DFT results

When a Fe-for-Mo substitution (site 1 of 2) in ordered W0.5Mo0.5S1.5Se0.5 [Imm2] (1 in every 4 substituted) is calculated with r2SCAN+D3(BJ), the net spin magnetisation per cell is 2.093 μB and the maximum atom-resolved spin moment is 2.471 μB.